Calculated properties

NbTa3 [P4/mmm] | GGA-PBEsol | density 14.97 g/cm³ | mean distance to the nearest neighbour 2.840 Å | lattice constant a 4.632 Å | lattice constant c 3.286 Å | mean distance from the Ta site to its 8 nearest neighbours 2.840 Å
GaAs [P42/mnm] | r²SCAN | density 5.002 g/cm³ | mean distance to the nearest neighbour 2.437 Å | lattice constant a 6.920 Å | lattice constant c 4.011 Å | mean distance from Ga to its 4 nearest neighbours 2.459 Å [observed: GaAs (cubic, F-43m): density 5.32 g/cm³ (298 K)]
FeCoNiPt [Pmmm] | GGA-PBEsol | density 12.82 g/cm³ | mean distance to the nearest neighbour 2.544 Å | mean distance from Ni to its 12 nearest neighbours 2.565 Å | mean distance from Pt to its 12 nearest neighbours 2.565 Å
CaLaRuNi [Amm2] | r²SCAN | density 6.027 g/cm³ | mean distance to the nearest neighbour 2.662 Å | lattice constant a 4.084 Å | lattice constant b 4.296 Å | lattice constant c 10.64 Å | mean distance from the Ru site to its 2 nearest neighbours 2.336 Å
aluminum nitride [Fm-3m], +1% equibiaxial strain in (001) | r²SCAN | density 4.096 g/cm³ | mean distance to the nearest neighbour 2.002 Å | shortest distance from N to its first shell of neighbours 2.002 Å | longest distance from N to its first shell of neighbours 2.037 Å | strain normal to the (001) plane -0.733 % [observed: unstrained AlN (point group 6mm, P63mc): density 3.26 g/cm³]
Ga2B6N5P3 [P3m1] | r²SCAN | density 4.005 g/cm³ | mean distance to the nearest neighbour 1.717 Å | lattice constant a 2.975 Å | lattice constant c 19.87 Å | mean distance from the Ga site to its first shell of neighbours 1.885 Å
AsTaO4 [Cmc21] | r²SCAN | density 6.791 g/cm³ | mean distance to the nearest neighbour 1.883 Å | lattice constant a 3.897 Å | lattice constant b 14.37 Å | lattice constant c 5.586 Å | mean distance from the As site to its 6 nearest neighbours 2.319 Å
Y2SiAlC [P4/mmm] | r²SCAN | density 4.294 g/cm³ | mean distance to the nearest neighbour 2.396 Å | lattice constant a 4.911 Å | lattice constant c 3.927 Å | mean distance from the Si site to its 22 nearest neighbours 3.582 Å
Al3GaP2As2 [Amm2] | r²SCAN | density 3.478 g/cm³ | mean distance to the nearest neighbour 2.399 Å | lattice constant a 3.940 Å | lattice constant b 7.880 Å | lattice constant c 11.15 Å | mean distance from P to its 4 nearest neighbours 2.387 Å
InAl2NAs2 [Cm] | r²SCAN | density 4.761 g/cm³ | mean distance to the nearest neighbour 2.155 Å | lattice constant a 12.69 Å | lattice constant b 3.744 Å | lattice constant c 5.322 Å | β of the conventional cell 113.4 °
HfV4Mo3 [P4/mmm] | r²SCAN | density 9.255 g/cm³ | mean distance to the nearest neighbour 2.665 Å | lattice constant a 4.364 Å | lattice constant c 6.313 Å | mean distance from the Hf site to its 8 nearest neighbours 2.752 Å
Zn2SiGeSb4 [I-4] | r²SCAN | density 5.334 g/cm³ | mean distance to the nearest neighbour 2.614 Å | lattice constant a 6.091 Å | lattice constant c 12.06 Å | mean distance from Ge to its 4 nearest neighbours 2.657 Å | mean distance from Si to its 4 nearest neighbours 2.599 Å
Cu2HgSiSeS3 [Cm] | r²SCAN | density 5.512 g/cm³ | mean distance to the nearest neighbour 2.256 Å | lattice constant a 7.843 Å | lattice constant b 7.823 Å | lattice constant c 6.487 Å | β of the conventional cell 126.5 °
Li5Zn4 [P-3m1] | r²SCAN | density 3.751 g/cm³ | mean distance to the nearest neighbour 2.624 Å | lattice constant a 4.321 Å | lattice constant c 8.109 Å | mean distance from the Zn site to its 14 nearest neighbours 2.833 Å
RbLaS2 [P-3m1] | r²SCAN | density 3.836 g/cm³ | mean distance to the nearest neighbour 3.048 Å | lattice constant a 4.270 Å | lattice constant c 7.910 Å | mean distance from the La site to its 6 nearest neighbours 2.919 Å
Nb3Mo [P4/mmm] | r²SCAN | density 8.991 g/cm³ | mean distance to the nearest neighbour 2.822 Å | lattice constant a 4.608 Å | lattice constant c 3.258 Å | mean distance from the Nb site to its first shell of neighbours 2.975 Å
Zr2AgAl [I4/mmm] | r²SCAN | density 6.728 g/cm³ | mean distance to the nearest neighbour 2.992 Å | lattice constant a 4.386 Å | lattice constant c 8.142 Å | mean distance from the Ag site to its 12 nearest neighbours 3.029 Å
Pd6Pt2Ag [Immm] | r²SCAN | density 13.79 g/cm³ | mean distance to the nearest neighbour 2.764 Å | lattice constant a 3.914 Å | lattice constant b 8.324 Å | lattice constant c 8.398 Å | mean distance from Pt to its 12 nearest neighbours 2.776 Å
GaBAsSb [Cc] | r²SCAN | density 5.705 g/cm³ | mean distance to the nearest neighbour 2.246 Å | lattice constant a 7.788 Å | lattice constant b 7.786 Å | lattice constant c 6.540 Å | β of the conventional cell 125.5 °
BiSbV2O8 [P2] | r²SCAN | density 4.831 g/cm³ | mean distance to the nearest neighbour 1.767 Å | lattice constant a 5.268 Å | lattice constant b 5.634 Å | lattice constant c 6.562 Å | β of the conventional cell 98.36 °
RbAgI2O6 [Pm] | GGA-PBEsol | density 5.069 g/cm³ | mean distance to the nearest neighbour 2.004 Å | lattice constant a 4.465 Å | lattice constant b 6.144 Å | lattice constant c 6.499 Å | β of the conventional cell 93.54 °
CaPtCuSi2 [I-4m2] | r²SCAN | density 7.043 g/cm³ | mean distance to the nearest neighbour 2.553 Å | lattice constant a 4.113 Å | lattice constant c 9.891 Å | mean distance from the Cu site to its 4 nearest neighbours 2.421 Å
Li2TiCrS4 [P2/m] | r²SCAN | density 3.091 g/cm³ | mean distance to the nearest neighbour 2.488 Å | lattice constant a 6.156 Å | lattice constant b 3.525 Å | lattice constant c 6.324 Å | β of the conventional cell 108.7 °
Ti3CoRh2 [P4/mmm] | r²SCAN | density 7.908 g/cm³ | mean distance to the nearest neighbour 2.631 Å